When Fe2Se3S (Pm) (start: r²SCAN) is calculated with G₀W₀@r2SCAN, the min. Eg^dir (G0W0, r2SCAN start) is 1.16 eV and the r2SCAN-based G0W0 direct–fundamental gap difference is 0.30 eV.
When Ti₂PoO₆ (Pbcn, No. 60) (start: r²SCAN) is calculated with G₀W₀@r2SCAN, the min. Eg^dir (G0W0, r2SCAN start) is 4.19 eV and the r2SCAN-based G0W0 direct–fundamental gap difference is 0.15 eV.